demicheleite-(Br) (BiSBr) (+3.6% uniaxial strain along [010]) was studied in PBE+D3(BJ), where its conduction-band effective mass equals 0.39 m₀. BaCaZrTiO6 in F-43m was studied in rigid-ion Morse (force field), where its lowest zone-center optical phonon frequency (negative if imaginary) equals -112.4 cm⁻¹. ordered AlP0.5As0.5 in R3m was studied in DFT-PBE (remark: without LO-TO splitting), where its highest optical phonon frequency at Γ equals 411 cm⁻¹. Within LAK, CuAu-ordered Ga0.5Al0.5As in P-4m2 is found to have a conduction-band effective mass of 0.17 m₀. Ta2WRu in P4/mmm (+3% uniaxial strain along [110]) was studied in DFT (LDA), where its near-Fermi-level density of states (DOS, window half-width ≈ 0.2 eV) equals 0.456 states/eV per atom. O3-NaCoO2 (at 20 GPa) was studied in SCAN (remark: doubtful), where its conduction-band effective mass equals 1.18 m₀. Within LAK, MgSiO3 ilmenite (remark: doubtful: it includes the strain energy of another functional's geometry) is found to have an E_form of -2.96 eV atom⁻¹. As measured, MgSiO3 (R-3) has a formation enthalpy of -1486.6 kJ/mol (ilmenite, 298.15 K). Within DFT-PBE, W4Mo in Fmmm (-1.5% biaxial strain in the (100) plane, other dimensions held) is found to have a near-Fermi-level density of states (DOS, window half-width ≈ 0.2 eV) of 0.494 states/eV per atom, an E(ε) − E(0) of 16.39 meV per atom and a mean in-plane stress (negative in compression) of -10.98 GPa.